{"compound": "AuCuIn", "space_group": "I4/mmm", "method": "PBEsol", "density of states within about 0.2 eV of the Fermi energy [states/eV per atom]": 0.315}
{"compound": "BaCuCrAs2 (100) surface", "space_group": "I-4m2, #119", "system": "thickness t = 6.1 Å", "method": "WC", "remark": "doubtful: it includes the strain energy of another functional's geometry", "γ_surf [J/m^2]": 1.12}